First-principles data

[HISS] LiSb3O8 (P2_1/c), Pd incorporated on the Li sublattice, site fraction 1/4 (remark: doubtful: the moment doesn't fit the electron count, so bands are partly filled on this k-mesh): calculated widest gap near the Fermi level = 2.212 eV, calculated gap between filled and empty levels = 0.000 eV, net spin moment of the cell = 1.5 μB, largest spin moment on one atom = 1.474 μB
[PBEsol] Au2ZnAt4 (P-42m), Hg substituting for Au, 1 in 8: calculated widest gap near the Fermi level = 0.256 eV, calculated gap between filled and empty levels = 0.000 eV
[HISS] In2S2Se, sheet: calculated widest gap near the Fermi level = 1.636 eV, calculated gap between filled and empty levels = 1.636 eV
[HSE03] Zr3Ge2SiN8 (Imm2), Nb incorporated on the Zr sublattice (6-fold site), site fraction 1/6 (remark: doubtful): calculated widest gap near the Fermi level = 0.974 eV